DFT results

r2SCANh predicts that the (11-20) facet of HgSnCO (R3m) (14.5 Å film) has an ionization potential of 5.74 eV.

GGA-PBEsol gives the (11-20) facet of wurtzite boron phosphide (P63mc) (11.2 Å film) (remark: doubtful: it includes the strain energy of another functional's geometry) a surface energy of 1.82 J/m2.

GGA-PBE gives the (101) facet of dinickel boride (I4/mcm) (4.8 Å film) a work function of 5.00 eV.

GGA-PBEsol gives a neutral lattice vacancy in fcc titanium (27-atom cell) a density of states within about 0.4 eV of the Fermi level of 1.584 states/eV per atom.

GGA-PBEsol predicts that a (101)-oriented slab of Ni-Fe compound NiFe (about 10 Å thick) has a magnetic moment of 1.64 μB/atom.

EAM (force field) gives the (0001) surface of 4H-Cu (P63/mmc) (6.3 Å film) a surface energy of 1.17 J/m2. In experiments on Cu (Fm-3m), the mean surface energy is 1.7 J/m² (solid-vapor).

GGA-PBE gives Zr2IrPdNi4Si8 (Pm) (remark: doubtful: it includes the strain energy of another functional's geometry) a formation energy of -0.50 eV/atom.

r2SCAN+rVV10 predicts that ordered Cd0.4Zn0.6Se0.2Te0.8 (Cm) has a theoretical widest gap near the Fermi level of 1.037 eV and a theoretical gap between filled and empty levels of 1.037 eV.

GGA-PBEsol predicts that Fe substituting for Co in HfCo2 (Fd-3m) (1 in 16) has a substitution energy of 0.11 eV.

GGA-PBEsol gives the (111) surface of Au3Li (Pm-3m) (4.6 Å film) a surface energy of 0.93 J/m2.

PET-MAD-S 1.6 (machine-learned potential) gives Sc5AlN6 (C2/m) a volume of 10.8 Å³/atom.

vdW-DF2 predicts that cubic diamond (carbon) has a theoretical band gap of 4.71 eV. As measured, C (Fd-3m) has a band gap of 5.6 eV (diamond, 300 K).

WC predicts that the (11-20) facet of ZnGePAs (R3m) (8.0 Å film) has an ionization potential of 4.86 eV.

GGA-PBEsol gives a sheet of WMoS2Se2 (Cm) (1 layer) (remark: doubtful) an electron effective mass of 0.53 m_e.

GW (G0W0 from PBE) gives Ga4Al2P3As3 (Cm) a theoretical band gap of 1.73 eV.

RPBE predicts that the (11-20) surface of TiMoN2 (P-6m2) (3.5 Å film) has a density of states within about 0.2 eV of the Fermi level of 0.649 states/eV per atom.

GGA-PBEsol gives the (100) surface of HfNi2Si2 (I4/mmm) (7.4 Å film) a mean distance to the nearest neighbour of 2.335 Å, a distance between the film's outermost nuclei of 6.006 Å and a shortest distance between two atoms of 2.209 Å.

GGA-PBE predicts that the (110) facet of yttrium scandium indium nitride (Y2Sc2InN5) (I4/mmm) (7.1 Å film) has a mean distance to the nearest neighbour of 2.259 Å, a distance between the film's outermost nuclei of 4.813 Å and a shortest distance between two atoms of 2.181 Å.

HSE06@PBE predicts that lanthanum aluminate (I4/mcm) has a theoretical widest gap near the Fermi level of 5.253 eV and a theoretical gap between filled and empty levels of 5.253 eV. In the lab, LaAlO3 (perovskite, R-3c) shows a band gap of 5.6 eV.

PET-MAD-S 1.6 (machine-learned potential) gives the (100) surface of orthorhombic MgSiN2 (Pna21) (5.3 Å film) a surface energy of 1.90 J/m2.

GGA-PBEsol gives a neutral Ge vacancy (6-fold site) in Sn2Ge3SiN8 (C2/m) (28-atom cell, from the pure elements) a formation energy of 6.85 eV.

GGA-PBEsol predicts that ordered Mg1.5CdZn0.5BeS4 (P2) has a volume of 20.2 Å³/atom.

r2SCAN+D3(BJ) gives zinc scandium oxide (ZnSc2O4) (Fd-3m) a volume of 11.8 Å³/atom.

DFT-LDA predicts that a 2D sheet of niobium tin platinum sulfide (NbSnPtS6) (remark: doubtful: it includes the strain energy of another functional's geometry) has a formation energy of -0.61 eV/atom.

PET-OMat-S (machine-learned potential) gives titanium iridium silicide (TiIrSi2) (P21/m) a lowest optical phonon at the zone centre (negative if imaginary) of 98.97 cm⁻¹.

GGA-PBEsol gives the (11-20) facet of GaBNSb (R3m) (5.2 Å film) a density of states within about 0.2 eV of the Fermi level of 0.233 states/eV per atom.

r²SCAN gives a Ga-for-Ge substitution in ordered Si0.5Sn0.25Ge0.25 (P-4m2) (1 in 8) a lattice constant a of 4.079 Å, a lattice constant c of 5.808 Å, a mean distance from the doped site to its 4 nearest neighbours of 2.433 Å and a change in volume per atom of 0.003 %.

r²SCAN predicts that Nb3W3C5 (Cm) has a formation energy of -0.31 eV/atom.

DFT-LDA predicts that the (001) facet of ordered Ge0.5Si0.5O2 (P-421m) (11.1 Å film) has an electron affinity of 5.55 eV.

GGA-PBE predicts that the (100) facet of ordered Ga0.8Al0.2As (Imm2) (8.1 Å film) has an ionization potential of 5.02 eV.

HSE gives the (11-20) facet of Sn3SeTe2 (P-3m1) (4.5 Å film) an ionization potential of 5.05 eV.

GGA-PBEsol gives neutral interstitial Li in CuAu-ordered Ga0.5Al0.5N (32-atom cell) a largest shift of a host atom of 0.106 Å.